Simulation summary

At the r2SCAN+rVV10 level, the reaction Mo(CO)6 → Mo(CO)5* + CO on chlorinated monoclinic HfO2(-111), with 2.3 terminal Cl and 6.9 bridging Cl per nm² (1.31 nm² cell) (remark: includes the strain of a crowded layer) shows a Bader charge of the reacting Cl atom at the transition state of -0.69 e, a Bader charge of the reacting Mo atom at the transition state of 1.41 e and a Bader charge of the reacting C atom at the transition state of 1.16 e. According to r2SCAN+rVV10, the reaction Cl* + MoO2Cl2 → MoO2Cl3* (bound by one of its O in the place of that Cl) on Cu(100) surface with a c(2×2) half layer of Cl in fourfold hollows (supercell area of 1.01 nm²) (remark: the saddle may be that of another motion) has a Bader charge of the reacting Cl atom at the transition state of -0.53 e, a Bader charge of the reacting Mo atom at the transition state of 2.47 e and a Bader charge of the reacting O atom at the transition state of -1.05 e.